First-principles data

Within DFT (r2SCAN), the (112̄4) surface plane of B8 magnesium telluride is found to have a surface energy σ of 0.41 J/m^2.
The (211) surface plane of InTh₄Te₃ in Im3̄m was studied in r2SCAN+rVV10, where its surface energy σ equals 1.11 J/m^2.
Within DFT (r2SCAN), the (331) surface plane of C15 ScAl₂ is found to have a surface energy σ of 1.55 J/m^2.
The (001) surface plane of Ti₂Al₅Ge in Cmmm was studied in DFT (r2SCAN), where its surface energy σ equals 1.54 J/m^2.
The (121) surface plane of NbW₃Mo₂ in Imma was studied in DFT (r2SCAN), where its surface energy σ equals 3.47 J/m^2.
The (101̄0) surface plane of CaSnTe₂ in P3̄m1 was studied in r2SCAN+rVV10, where its surface energy σ equals 0.47 J/m^2.
Within DFT (r2SCAN), the (101̄) surface plane of Gd₈AgGa₇O₂₄ in P2₁/c is found to have a surface energy σ of 1.52 J/m^2.
Within r2SCAN+rVV10, the (110) surface of NiRu8Zn7Sb8 in Fm-3m (no spin) is found to have a surface energy σ of 1.65 J/m^2.
Within r2SCAN+rVV10, the (101̄3) surface plane of BaCuP in P6₃/mmc is found to have a surface energy σ of 0.92 J/m^2.
The (001) surface plane of CsThRu₄Si₂P₂ in P4/mmm was studied in r2SCAN+rVV10, where its surface energy σ equals 0.49 J/m^2.
The (331) surface plane of Co₇Al in Fm3̄m was studied in DFT (r2SCAN), where its surface energy σ equals 2.60 J/m^2.
The (301) surface plane of La₃Cu₃Sn₂Se₂ in I2₁3 was studied in DFT (r2SCAN) (remark: perhaps lowered by a distortion), where its surface energy σ equals 0.82 J/m^2.
The (101̄7) surface plane of NiAlCrGeO₆ in R3 was studied in r2SCAN+U (remark: may be polar), where its surface energy σ equals 1.68 J/m^2.
Within DFT (r2SCAN), the (021) surface of TaPd3 in Pmmn is found to have a surface energy σ of 2.25 J/m^2.
Within DFT (r2SCAN), the (100) surface plane of Cu₃Zn₂TaO₆ in C2/m is found to have a surface energy σ of 0.81 J/m^2.
Within DFT (r2SCAN), the (112) surface plane of Mg₂NiRhAs₂ in Pmn2₁ (non-spin-polarized) is found to have a surface energy σ of 0.89 J/m^2.
The (110) surface plane of TaRe₂₄Al₄ in I4̄3m was studied in DFT (r2SCAN), where its surface energy σ equals 3.11 J/m^2.
The (211) surface plane of LiCu₃ in Pm3̄m was studied in DFT (r2SCAN), where its surface energy σ equals 1.39 J/m^2.
Within DFT (r2SCAN), the (0001) surface plane of YCuSb in P6₃/mmc is found to have a surface energy σ of 1.36 J/m^2.
Within r2SCAN+rVV10, the (211) surface plane of ordered Ba₀.₅Sr₀.₅I₂ in P2₁2₁2₁ is found to have a surface energy σ of 0.26 J/m^2.
Within DFT (r2SCAN), the (001) surface plane of Sr₃SnO₅ in Imma is found to have a surface energy σ of 0.90 J/m^2.
The (101̄2) surface plane of BaCuGa in P6₃/mmc was studied in DFT (r2SCAN), where its surface energy σ equals 0.58 J/m^2.
The (110) surface of zinc-blende CdSe in F-43m was studied in DFT (r2SCAN), where its surface energy σ equals 0.37 J/m^2.
The (101) surface plane of Ge₂Si in I4/mmm was studied in DFT (r2SCAN), where its surface energy σ equals 1.01 J/m^2.
The (123) surface plane of Ni₃Ru₂Al₆ in Immm (non-spin-polarized) was studied in DFT (r2SCAN), where its surface energy σ equals 2.01 J/m^2.
The (001) surface plane of Pt₇Al in P4/mbm was studied in DFT (r2SCAN), where its surface energy σ equals 1.96 J/m^2.
Within DFT (r2SCAN), the (012) surface plane of ordered Ta₁.₅Nb₀.₅Ni in Fmm2 (non-spin-polarized) is found to have a surface energy σ of 2.92 J/m^2.
Within r2SCAN+rVV10, the (312) surface plane of KLi₂SbTe₄ in I4̄2m (remark: perhaps lowered by a distortion) is found to have a surface energy σ of 0.38 J/m^2.
The (010) surface plane of ordered InSb₀.₂₅As₀.₇₅ in Pmn2₁ was studied in DFT (r2SCAN), where its surface energy σ equals 0.44 J/m^2.
The (001) surface plane of BaSr₃Te₂Se₂ in P4/nmm was studied in DFT (r2SCAN), where its surface energy σ equals 0.32 J/m^2.
The (011) surface plane of NbWB in Fmmm was studied in DFT (r2SCAN), where its surface energy σ equals 3.29 J/m^2.
The (100) surface plane of Ag₂TeO₃ (silver tellurite) in P2₁/c was studied in DFT (r2SCAN), where its surface energy σ equals 0.27 J/m^2.